Formula, Space group, System, Functional, Result
MnCoPdNi, Pmm2, "(110) surface, 4.2 Å film", PBEsol, DOS near EF (about ±0.2 eV) 1.114 states/eV per atom; DOS spin polarization near EF -62.82 %; largest local spin magnetic moment μ_spin 3.703 Bohr magnetons
Ni3Al2Sb2, Cm, "(010) surface, 3.9 Å film", PBE, DOS near EF (about ±0.2 eV) 0.685 states/eV per atom
(001) NbPS surface, "Immm, #71", 17.8 Å film, LDA, DOS near EF (about ±0.2 eV) 0.440 states/eV per atom
WMo, Cmmm, "(010) surface, 8.9 Å film", rev-vdW-DF2, DOS near EF (about ±0.2 eV) 0.833 states/eV per atom